Calculated properties

Calculations on CsTlGeBr2Cl2 (space group #107) with r2SCAN+rVV10 yield a calculated SOC-corrected minimum direct gap of 1.65 eV.
Calculations on Ti2O3F (space group Pmn21) with r2SCAN+U yield an average QTAIM atomic volume of Ti of 7.4 Å^3, an average QTAIM atomic volume of O of 13.0 Å^3 and an average QTAIM atomic volume of F of 12.1 Å^3.
With r2SCAN meta-GGA, we obtain for HfTiSbAs (space group P-6m2) a worst-axis ρ_0λ of 51.2 ×10⁻¹⁶ Ω m².
Calculations on Na3B20 (space group Cmmm) with r2SCAN meta-GGA yield a Re(ε) at 633 nm of 3.5 and an ε_2 at 633 nm of 0.60.
With r2SCAN meta-GGA, we obtain for Cs2CuF8 (space group #12) an E_hull of 27 meV per atom, a cohesive energy E_c of 2.92 eV per atom and a D_calc of 3.96 g/cm3.
Calculations on C14H32CaN10O16 (space group #2) with r2SCAN+rVV10 yield a C 2p electron count per atom (filled states) of 2.3, a barycentre of the filled part of the C 2p band referenced to the valence band edge E_v of -6.35 eV, an O 2p electron count per atom (filled states) of 4.9, a barycentre of the filled part of the O 2p band referenced to the valence band edge E_v of -4.15 eV, a N 2p electron count per atom (filled states) of 3.4 and a barycentre of the filled part of the N 2p band referenced to the valence band edge E_v of -5.28 eV.
Calculations on V2MoRu3 (space group #123) with r2SCAN meta-GGA yield a volume of 14 Å3/atom.
With r2SCAN meta-GGA, we obtain for FePt2 (space group Cmcm) an absorptive part of the interband relative permittivity at 3 eV of 18 and an absorptive part of the interband relative permittivity at 5 eV of 6.1.
Calculations on GaNbF6 (space group #149) with r2SCAN meta-GGA yield a band gap pressure coefficient of -312 meV/GPa, a calculated dE_g/d ln V of 2.86 eV, a calculated derivative of the smallest direct gap with respect to ln V of 2.45 eV and a modulus of hydrostatic compression of 9.2 GPa.
With r2SCAN+U, we obtain for AgCr2O6 (space group P-1) a magnetic transition temperature (MFA) of 28 K, an asymptotic Curie temperature of 28 K and a magnon bandwidth of 27 meV.
Calculations on Mg6Pd5Sb (space group #71) with r2SCAN meta-GGA yield an electronic density of states at the Fermi level N(E_F) of 0.29 per eV per atom.
Calculations on WAl12 (space group Im-3) with r2SCAN meta-GGA yield a CIE L* of 87, a CIELAB a* of 1, a CIELAB yellow-blue coordinate b* of -1 and a colour coordinate C* (CIELAB) of 2.
With r2SCAN meta-GGA, we obtain for Ti2Ta2VB6 (space group #65) a formation energy per atom of -0.9 eV per atom.
With r2SCAN+U, we obtain for LuCrO4 (space group #98) an average electron effective mass of 3.90 m0.
With GW (G0W0 from r2SCAN), we obtain for monoclinic InVO4 (space group C2/m) a calculated band gap of 5.2 eV.
With r2SCAN meta-GGA, we obtain for Y3Ni3Zn8 (space group #71) an absorptive part of the interband relative permittivity at 0.5 eV of 126, an absorptive part of the interband relative permittivity at 0.75 eV of 65, an absorptive part of the interband relative permittivity at 1 eV of 42, an absorptive part of the interband relative permittivity at 1.25 eV of 33, an absorptive part of the interband relative permittivity at 1.5 eV of 24 and an absorptive part of the interband relative permittivity at 2 eV of 17.
With r2SCAN+rVV10, we obtain for Na8As2Po (space group Immm) an energy offset between the first and second valence bands of 0.13 eV.
Calculations on BaAl2SiS6 (space group #1) with r2SCAN meta-GGA yield an electron effective mass at 16° from the normal to the ac plane of 0.38 m0, an electron effective mass along a direction 17° from [11−1] of 0.45 m0 and an electron effective mass along a direction 19° from [101] of 0.61 m0.
Calculations on Hf2WGa2 (space group #127) with r2SCAN meta-GGA (remark: metallic, and in good metals electrons carry most of the heat) yield a Pugh ratio (K/G) of 1.64, a longitudinal sound velocity of 4.81 km/s, a shear wave velocity of 2.79 km/s, a mean sound speed of 3.10 km/s, a Debye temperature (Θ_D) of 356 K and a minimum lattice contribution to the thermal conductivity of 0.86 W/m·K.
Calculations on BaAgSnTe3 (space group P21/m) with r2SCAN+rVV10 yield an Ag 4d electron count per atom (filled states) of 9.9, a centroid of the occupied Ag 4d PDOS (E_F = 0) of -4.28 eV, a Ba 5p electron count per atom (filled states) of 6.0, a centroid of the occupied Ba 5p PDOS (E_F = 0) of -13.53 eV, a Sn 5s electron count per atom (filled states) of 1.7 and a centroid of the occupied Sn 5s PDOS (E_F = 0) of -6.46 eV.
With r2SCAN+rVV10, we obtain for C12H18Cl4N4Zn (space group #2) a formation energy per atom of -0.3 eV per atom.
Calculations on Rb2ZnO2 (space group P21/c) with HSE06 hybrid DFT yield a calculated band gap of 3.0 eV.
Calculations on MgIn12Bi3 (space group P4/mmm) with r2SCAN meta-GGA yield a plasma energy of 5.67 eV, a √⟨v_F²⟩ of 8.90 ×10⁵ m/s, a ρ·λ of 14.9 ×10⁻¹⁶ Ω m², a smallest principal plasma frequency of 5.50 eV, a maximum plasma energy ħω_p of 6.00 eV and a ρλ product along the best axis of 14.4 ×10⁻¹⁶ Ω m².
With r2SCAN meta-GGA, we obtain for SrYAg2 (space group #38) a reflectance at 450 nm of 45 %, a reflectance at 550 nm of 56 %, a reflectance at 633 nm of 63 % and a reflectance at 650 nm of 64 %.